Calculated properties

1. Sc8AsP3Te4 (space group R-3m): HISS calculated band gap 0.00 eV
2. CrAgNi2 (space group F222): DFT (PBEsol) density of states within about 0.4 eV of the Fermi level 1.022 states/eV per atom, largest spin moment on one atom 2.572 μB